## RaAuH2 in I4/mcm
r2SCAN results
net magnetic moment μ: 0.00 Bohr magnetons per atom

## fluorite protactinium dioxide
PBEsol results
electron-phonon resistivity at room temperature along the direction of highest conductivity: 37.08 uOhm cm
ρ_max/ρ_min over crystal directions: 1.00
resistivity due to phonon scattering at 77 K, calculated with Ziman's formula: 2.75 uOhm cm
relative temperature coefficient of the electron-phonon resistivity, d(ln ρ)/dT, at room temperature: 0.44 % per K
electron momentum relaxation time at room temperature (Drude model): 12.5 fs
unscreened plasma energy ħω_p calculated with the PBEsol functional: 3.24 eV

## CaCu₄Ga in P6̄m2
r2SCAN results
net magnetic moment μ: 0.00 Bohr magnetons per atom

## Rb2LiYBr6 in I4/m
r2SCAN results
formation enthalpy: -2.05 eV atom⁻¹